Calculated properties

Q: What does MEAM (force field) give for Cu$_{3}$Co (Pmmm) (under biaxial strain of +2% in the (001) plane)?
A: The ΔE vs. the undeformed cell is 7.778 meV atom⁻¹ and the average in-plane stress (σ$_{xx}$ + σ$_{yy}$)/2 (tensile > 0) is 5.222 GPa.

Task: estimate the GFN1-xTB (tight binding) result for ScSn3Si4 (Pm-3m) (+1.5% biaxial strain in the (001) plane, other dimensions held).
Answer: ΔE vs. the undeformed cell 7.942 meV atom⁻¹ and average in-plane stress (σ$_{xx}$ + σ$_{yy}$)/2 (tensile > 0) 4.388 GPa

Task: estimate the r2SCAN result for In3GaTe4 (I422) (+3% biaxial strain in the (001) plane, other dimensions held).
Answer: ΔE vs. the undeformed cell 8.027 meV atom⁻¹ and average in-plane stress (σ$_{xx}$ + σ$_{yy}$)/2 (tensile > 0) 1.272 GPa

Task: estimate the rigid-ion Morse (force field) result for ordered Ba$_{0.5}$Sr$_{0.5}$TiO$_{3}$ (Pm) (+1.5% strain applied along the [100] axis) (remark: doubtful).
Answer: ΔE vs. the undeformed cell 1.235 meV atom⁻¹ and uniaxial stress σ (positive in tension) 2.082 GPa